formula, space group, theory, volume [Å3/atom]
Pd3CoY4, "Pmm2, no. 25", r²SCAN, 21.9
As6O13, "P2_1/m, no. 11", r²SCAN, 11.4
AmFr2F6, "P-3m1, no. 164", r²SCAN, 21.7
Ac6TeO12, "R-3, no. 148", r²SCAN, 17.8
BaB2Se4, "Cccm, no. 66", r²SCAN+rVV10, 24.3
InCuNb2, "P4/mmm, no. 123", r²SCAN, 17.1
Sr2Au2Sn3, Cmcm, r²SCAN, 27.2
Fe9CeSi4, "I4/mcm, no. 140", r²SCAN, 13.2